Simulation summary

Ru(10-10) (clean surface), surface Ru atom (bonded to 8 Ru; level with the surface's top heavy atom; one of 8 alike); r2SCAN on r2SCAN+rVV10 geometries; atoms-in-molecules (AIM) charge on Ru in the ground state: -0.05 e; Bader atomic charge q(Ru) in the core-hole final state, hole charge counted: -0.31 e